Simulation summary

tetragonal KSn [I41/acd] by derived from AMSET without the carriers' screening of phonons (r2SCAN's bands fitted to HSE06's, with spin-orbit coupling), and from the phonons' Boltzmann equation (r2SCAN) → peak figure of merit with holes at 600 K for the lattice scaled from 300 K 0.481
tetragonal BeCdSi2As4 [I-4], bands: hse06, direction: fastest, kelvin: 300, field: 100, length: 50, alpha: 0.48 by ensemble Monte Carlo (on r2SCAN's valleys corrected by HSE06, with an input set by hand) (remark: with an input chosen by hand) → mean velocity of electrons over their first 50 nm at 100 kV/cm 1.22 10⁷ cm/s, electron mobility along the field by Monte Carlo 450 cm²/(V s)
rhombohedral MgHfO3 [R-3] by r²SCAN → shear modulus 82 GPa, Young's modulus 211 GPa
trigonal LuAgTe2 [P3m1], carriers: holes by PBEsol, with the gap widened to HSE06's → electronic permittivity with the gap widened to HSE06's 8.9, static permittivity with the gap widened to HSE06's 18.0